Simulation summary

We ran r2SCAN on a neutral Mg-on-Al antisite defect (site 1 of 3) in Mg5Al9 [#166] (Mg-rich limit, 56-atom supercell) and found that its defect formation enthalpy ΔHf is 0.29 eV. We ran PBEsol on a Hg atom occupying an Al lattice site in Ga2AlAsSe3 [#8] (substituted fraction x = 1/6) (remark: doubtful) and found that its calculated largest eigenvalue gap in the neighborhood of the Fermi level is 0.472 eV. When a neutral C vacancy (site 5 of 5) in Zr3TiMoC5 [#8] (vs. pure elements, 30 atoms/cell) is calculated with r2SCAN+D3(BJ)-ATM, the defect formation enthalpy ΔHf is -0.48 eV. When a neutral Sr self-interstitial in SrGa6 [#123] (supercell size: 28 atoms) is calculated with r2SCAN, the DOS near EF (about ±0.4 eV) is 0.259 states/eV per atom. When a neutral Se vacancy (site 1 of 9) in Pt5SSe9 [#156] (supercell size: 45 atoms) is calculated with r2SCAN+D3(BJ), the DOS near EF (about ±0.4 eV) is 0.228 states/eV per atom. When a free-standing 2D crystal of WMoSe2Te2 [#12] (2 monolayers) is calculated with TASK, the ionisation energy is 4.10 eV. When a free-standing 2D crystal of TiSn2S2Se4 [#12] (1 layer thick) is calculated with r2SCAN+D3(BJ), the E_form is -0.65 eV/atom. When a Rh atom occupying a Ga lattice site in GaS [#166] (substituted fraction x = 1/14) is calculated with rVV10, the total spin moment ms of the cell is 2 Bohr magnetons and the largest atomic spin magnetic moment is 0.997 Bohr magnetons.